A15 V<sub>3</sub>Pd by DFT (LDA) (remark: doubtful: it includes the strain energy of another functional's geometry) => ΔE<sub>f</sub> -0.1 eV atom⁻¹